K2Ti2O5 [C2/m, No. 12] by DD-r²SCANH → DD-r²SCANH E_g(min. direct) − E_g(fundamental) 0.01 eV
LiRh2O4 [Fd-3m] by r²SCAN → maximum local magnetic moment 0.28 μ_B, μ_0M 0.15 T, abs((N_↑ − N_↓)/(N_↑ + N_↓)) at E_F 96 %, lowest energy among non-FM spin configurations, referenced to FM 10 meV per magnetic atom
Cd2P3Cl [C2/c] by r²SCANh → heat of formation -0.5 eV/atom
Li3FeSe2I2 [P-4m2, No. 115] by r²SCAN+rVV10 → atomic volume 26 Å^3/atom
ThOsC6 [P6/mmm, No. 191] by r²SCAN+rVV10 → crystallographic density D_x 8.50 g/cc, signed distance to the hull of all other phases (positive above) 97 meV atom⁻¹, cohesive energy per atom 7.72 eV/atom, N(E_F) 0.39 per eV per atom
CuCoO(AsO4) [C2/c, No. 15] by r²SCAN+U → maximum local magnetic moment 2.81 μ_B, μ_0M 0.00 T, lowest energy among non-FM spin configurations, referenced to FM -85.7 meV per magnetic atom
UBN2 [P21/m] by the learned potential PET-OMATPES → energy above the crystal of the most stable alternative structure found, with both relaxed and evaluated by a machine-learned potential -8 meV atom⁻¹
ilmenite-type NaMnCl3 by r²SCAN → maximum local magnetic moment 4.45 μ_B, μ_0M 0.00 T, lowest energy among non-FM spin configurations, referenced to FM -1 meV per magnetic atom
LuFe2Si2 [I4/mmm, No. 139] by PBE → total magnetic moment per atom 0.0 Bohr magnetons per atom
CeZnAsN [R-3m] by r²SCAN → crystallographic density D_x 6.72 g/cc, signed distance to the hull of all other phases (positive above) -120 meV atom⁻¹, cohesive energy per atom 4.42 eV/atom
GdAgGe [P-62m] by r²SCAN → crystallographic density D_x 8.86 g/cc, signed distance to the hull of all other phases (positive above) -61 meV atom⁻¹, cohesive energy per atom 4.26 eV/atom, N(E_F) 0.10 per eV per atom
Na3ScCl6 [P2_1/c, No. 14] by PBE → total magnetic moment per atom 0.0 Bohr magnetons per atom
Ca2VTcO6 [P21/c] by r²SCAN+U → crystallographic density D_x 4.83 g/cc, signed distance to the hull of all other phases (positive above) 7 meV atom⁻¹
MnAgAs [P63mc] by r²SCAN → theoretical minimum direct band gap 0.20 eV
m-LiMnO2 by r²SCAN+U → total magnetic moment per atom 0.0 Bohr magnetons per atom
Hg2AuSe2F [C2/m, No. 12] by HSE06 → theoretical minimum direct band gap 3.50 eV
YTh6Au3 [P6_3mc, No. 186] by r²SCAN → atomic volume 29 Å^3/atom
Li2CaGe [Pnnm] by HSE06 → atomic volume 21 Å^3/atom
KBiCdO4 [P2_1/m, No. 11] by r²SCAN+rVV10 → total magnetic moment per atom 0.0 Bohr magnetons per atom
LaMoN3 [Pna2_1, No. 33] by r²SCAN+rVV10 → heat of formation -1.2 eV/atom
LiMnAs [Pnma] by HSE06 → theoretical band gap E_g 1.3 eV
InTaS2 [P-6m2, No. 187] by isotropic Eliashberg theory in PBEsol → isotropic Eliashberg T_c 0.4 K
CsAcCl4 [I4_1/amd, No. 141], spin-paired calculation by PBE → heat of formation -2.3 eV/atom
Fe3Br5F2 [C2/m, No. 12] by r²SCAN+U+rVV10 → crystallographic density D_x 4.20 g/cc, signed distance to the hull of all other phases (positive above) 31 meV atom⁻¹
FrCuF3 [C2, No. 5] by r²SCAN → heat of formation -2.3 eV/atom
ordered K0.5Na1.5P3 [Fmm2, No. 42] by r²SCAN+rVV10 → atomic volume 23 Å^3/atom
HfMnSb [P63/mmc] by r²SCAN → anisotropy field μ0H_a (r2SCAN) 1.9 T, κ (magnetic hardness, r2SCAN) 1.25, upper limit of (BH)_max in r2SCAN 75 kJ/m³, μ_0M (r2SCAN) 0.61 T
NaRh6Si4 [P-6m2, No. 187] by r²SCAN → total magnetic moment per atom 0.0 Bohr magnetons per atom
Li2ZnSiSe4 [I-4] by HSEsol → theoretical minimum direct band gap 3.67 eV, crystallographic density D_x 3.96 g/cc, signed distance to the hull of all other phases (positive above) -13 meV atom⁻¹
EuB2O4 [Fdd2] by r²SCAN → crystallographic density D_x 4.51 g/cc, signed distance to the hull of all other phases (positive above) 16 meV atom⁻¹, cohesive energy per atom 6.56 eV/atom [lab value: EuB2O4 (Pbcn): density 4.61 g/cm³]
K2Mo2RuAs3 [Amm2, No. 38] by PBE → crystallographic density D_x 4.97 g/cc, signed distance to the hull of all other phases (positive above) -51 meV atom⁻¹, cohesive energy per atom 4.16 eV/atom, N(E_F) 0.47 per eV per atom
HfTa2O7 [Aem2] by PBE → crystallographic density D_x 10.40 g/cc, signed distance to the hull of all other phases (positive above) 148 meV atom⁻¹, cohesive energy per atom 7.33 eV/atom